DFT results

HCl/AlN(101̄0) (9.7 molecules nm⁻² adsorbed on the clean surface), 0.93 nm² cell by r2SCAN+rVV10 (remark: a rebuilt layer, which a real surface needn't reach) => modification-induced vacuum level shift, measured against the potential deep inside the slab 2.65 eV